Simulation summary

[r²SCAN] low-density amorphous InGaZnO4 (4.75 g/cm³), O atom (bonded to 1 In, 1 Ga and 1 Zn at 1.87 to 2.12 Å), defect-free, melt-quenched sample 4 (remark: such values missed their lab check; a learned potential made the glass): ¹⁷O quadrupole coupling constant (C_Q) = 4.88 MHz, EFG tensor asymmetry = 0.58